tetragonal Zn3HgO4 (I-4m2, #119)
functional: the Wannier-Mott model (on r2SCAN's masses and permittivity)
exciton radius in the hydrogenic Wannier-Mott model: 12.7 Å
exciton binding energy in the hydrogenic Wannier model: 0.118 eV